First-principles data

At the r2SCAN level, nickel at the indium position in rocksalt indium monophosphide (1/16 substitution) shows a unit cell dimension a of 5.464 Å, a doped-site bond distance d$_{avg}$, averaged over the 6 nearest neighbours of 2.382 Å and a relative change in volume per atom of -1.538 %.
At the PET-OMat-S (machine-learned potential) level, Al2 Rh1 (P$\bar{6}$2m, #189) shows a cell volume per atom of 14.6 Å^3/atom.
At the r2SCAN level, silicon at the boron position (site 3 of 5) in Al1 B5 N6 (P3m1, #156) (20% Si doping) shows a theoretical largest spacing between adjacent energy levels near the Fermi level of 1.702 eV and a theoretical HOMO-LUMO energy gap ΔE$_{HL}$ of 0.000 eV.
According to optPBE-vdW, a neutral Sn vacancy (7-fold site) in Ni3Sn7 (Im-3m) (40-atom cell, Sn-rich) (remark: doubtful: it includes the strain energy of another functional's geometry) has a formation energy E$_f$ of -0.55 eV.
At the LDA level, a (001) slab of Ni5 Pt2 (I4/mmm, #139) (12.0 Å thin film) shows a theoretical band-gap energy of 0.00 eV.
According to HSE06, arsenic at the sulfur position (site 2 of 3) in Al1 P1 S3 Se1 (P1, #1) (1/18 substitution) has an energy of substitution of 1.89 eV.
According to PBEsol, Ag3 Ga2 Sr1 (P$\bar{1}$, #2) has an electronic DOS in a window of about ±0.4 eV centered on the Fermi energy of 0.441 states/eV per atom.
According to r2SCAN, bromine at the selenium position in Cd3 Mg1 Se1 Te3 (Amm2, #38) (1/4 substitution) has an energy of substitution of 0.82 eV.
At the MVS level, molybdenum at the manganese position in orthorhombic MnAl$_6$ (1/4 substitution) shows an electronic DOS in a window of about ±0.4 eV centered on the Fermi energy of 0.276 states/eV per atom.
According to r2SCAN, nitrogen at the oxygen position (site 2 of 2) in Ni4 O8 Sr1 (R$\bar{3}$m, #166) (1/16 substitution) has an electronic DOS in a window of about ±0.4 eV centered on the Fermi energy of 0.336 states/eV per atom, a spin polarization near the Fermi level of 58.40 %, a total magnetic moment per cell of 2.997 Bohr magnetons and a maximum local spin moment of 1.167 Bohr magnetons.
At the r2SCAN level, Fe2 Ga3 Mn1 (Cmmm, #65) (remark: doubtful: two programs disagree under PBEsol) shows a lattice parameter b of 11.34 Å.
At the HISS level, Al1 Ca2 Sc2 Zn7 (Cmm2, #35) (small pair separation) (remark: doubtful: the average over energy may be far from the value at the Fermi level itself, and can even change the other way) shows an electronic DOS in a window of about ±0.4 eV centered on the Fermi energy of 0.359 states/eV per atom.